compound & system & theory & remark & result \\
\hline
otherwise H-passivated Ge(001)-2×1 surface & reaction SiH2Cl2(g) → SiH2Cl* + Cl* (dissociative adsorption; SiH2Cl goes to the Ge atom and Cl to the B atom) at the two atoms of one dimer (bare Ge and bare B), lateral cell area of 2.56 nm² & RPBE//r²SCAN+rVV10 & r2SCAN+rVV10 missed its lab check on barriers & activation energy with respect to the adsorbed reactant 0.29 eV; ΔE‡ measured from the infinitely separated reactants 0.65 eV; overall barrier height, largest energy difference between any state and a later, higher one 0.65 eV \\
amorphous HfSiO4 & reaction Si-O + HBr → Si-Br + H-O of one molecule with one Si-O bond, at one 1.6 Å bond picked for a low transition state and for a low product, with the attacked Si bonded to 4 O, and the leaving O to 2 Si at an angle of 130° to the bond & r²SCAN+rVV10 & barely checked against measurements; a learned potential made the glass; other bonds change too; probably about 0.2 eV too low, to judge by coupled cluster on molecules; the search is unsure in glasses with a metal; the highest of 2 saddles; includes the molecule's move from another atom, where it may react more easily; the attacked bond doesn't fully break; a higher saddle may lie on the way & E_act with respect to the molecule's most favorable state next to the bond 0.20 eV \\
α-AlF₃(011̄2) + 1 AlF₃ & ligand transfer F* + TiCl4 → Cl* + TiFCl3, which hands Cl to the added Al atom (originally bonded to 5 F; already with 2 Cl in place of as many F), A = 1.92 nm² per surface cell & rev-vdW-DF2//r²SCAN+rVV10 & r2SCAN+rVV10 missed its lab check on barriers; a higher saddle may lie on the way; a lower path may exist; other bonds change too; the barrier may be largely the molecule's release from another site & reaction barrier with respect to the adsorbed reactant 0.71 eV; relative energy of the transition state, with the separated reactants as zero -0.58 eV; reverse barrier height referenced to the adsorbed products 0.38 eV \\
α-Al₂O₃ (0001), clean surface & ligand transfer O* + COF2 → O-COF* + F*, which hands F to a top Al atom (originally bonded to 3 O), A = 1.37 nm² per surface cell & ωB97M-V//r²SCAN+rVV10 & not checked against measurements; a barrierless path may exist; a higher saddle may lie on the way; the saddle covers only a later part of the step & reaction barrier with respect to the adsorbed reactant 0.33 eV; relative energy of the transition state, with the separated reactants as zero -0.96 eV \\
bare Ir(111) surface & reaction O2 → O* + O* (dissociative adsorption), lateral cell area of 1.02 nm² & rev-vdW-DF2//r²SCAN+rVV10 & r2SCAN+rVV10 missed its lab check on barriers & activation energy with respect to the adsorbed reactant 0.10 eV; ΔE‡ measured from the infinitely separated reactants -1.33 eV \\
GaF₃(011̄2) slab at its fivefold-coordinated site & ligand transfer F* + AlCl(CH3)2 → Cl* + AlF(CH3)2, which hands Cl to a top Ga atom (originally bonded to 5 F; already with 1 Cl in place of as many F), A = 2.01 nm² per surface cell & rev-vdW-DF2//r²SCAN+rVV10 & r2SCAN+rVV10 missed its lab check on barriers; a higher saddle may lie on the way; no saddle was found; other bonds change too; the ligand ends on another atom & forward activation energy, relative to the initial state (IS) 1.44 eV \\
(011̄2) surface of InF₃ & ligand transfer F* + B(CH3)3 → CH3* + BF(CH3)2, which hands CH3 to a top In atom (originally bonded to 6 F), A = 1.17 nm² per surface cell & HSE06-D3(BJ)//r²SCAN+rVV10 & r2SCAN+rVV10 missed its lab check on barriers & reaction barrier with respect to the adsorbed reactant 0.11 eV; relative energy of the transition state, with the separated reactants as zero -0.28 eV; reverse barrier height referenced to the adsorbed products 0.45 eV \\
H-passivated Ge(001)-(2×1) & reaction SiH2Cl2(g) + H* → SiH2Cl* + HCl(g) (exchange with a surface group; the molecule's Si atom gives one of its own H atoms to the leaving group, and takes the surface's) at a surface Sn atom next to Ge, lateral cell area of 2.56 nm² & ωB97M-V//r²SCAN+rVV10 & not checked against measurements & activation energy with respect to the adsorbed reactant 1.86 eV; ΔE‡ measured from the infinitely separated reactants 1.52 eV; reverse barrier from an intermediate 1.66 eV; overall activation energy, largest rise from any state to a later one, with desorption included 1.86 eV \\
(101) surface of α-cristobalite SiO₂ with 4.9 F/nm² & ligand transfer F* + SiBr(CH3)3 → Br* + SiF(CH3)3, which hands Br to a top Si atom (originally bonded to 3 O and 1 F), A = 1.63 nm² per surface cell & HSE06-D3(BJ)//r²SCAN+rVV10 & r2SCAN+rVV10 missed its lab check on barriers & reaction barrier with respect to the adsorbed reactant 1.96 eV; relative energy of the transition state, with the separated reactants as zero 1.46 eV; reverse barrier height referenced to the adsorbed products 1.67 eV; overall energy barrier, desorption included (largest energy rise from any state to any later state) 1.96 eV \\
clean (112̄0) surface of InN & reaction Be (adatom) + In (top layer) → Be (top layer) + In (adatom) (an adatom's exchange into the top layer), lateral cell area of 1.40 nm² & rev-vdW-DF2//r²SCAN+rVV10 & not checked against measurements & kinetic barrier, largest minimum-to-TS energy rise 0.43 eV \\
H-passivated Si(111) & reaction CH3(g) + H* → CH4(g) (abstraction by a radical) at a surface Si atom, lateral cell area of 1.15 nm² & r²SCAN+rVV10 & this method missed its lab check on barriers & activation energy with respect to the adsorbed reactant 0.06 eV; ΔE‡ measured from the infinitely separated reactants -0.03 eV; E_b,rev referenced to the adsorbed products 1.25 eV; overall activation energy, largest rise from any state to a later one, with desorption included 0.08 eV \\
Ge(111), with one H on each top Ge atom & etch step (*Ge)SiHF2 → *GeH + SiF2(g) (SiF2 leaving), 1.25 nm² cell & rev-vdW-DF2//r²SCAN+rVV10 & r2SCAN+rVV10 missed its lab check on barriers & activation barrier 2.21 eV \\